{"formula": "LiRb3Ge2Si2", "sg": "#62", "case": "(001) surface", "xc": "r2SCAN meta-GGA", "surface energy [J/m2]": 0.2}
{"formula": "silver indium hafnium oxide (Ag3InHfO5)", "sg": "#36", "xc": "r2SCAN meta-GGA", "cell volume per atom [A^3/atom]": 15}